Simulation summary

α-alumina (space group R$\bar{3}$c), La$_\text{Al}$ center, charge +2, spin 1, about C1 symmetry, nucleus: Al with 6 O at 1.84 to 1.98 Å, 1.88 Å from the atom with the most spin / PBEsol on HSE06 geometries (remark: the isotropic part lacks core polarization) / a$_{iso}$(²⁷Al) -4.84 MHz / axial hyperfine coupling constant b of ²⁷Al with A∥ = a + 2b 0.28 MHz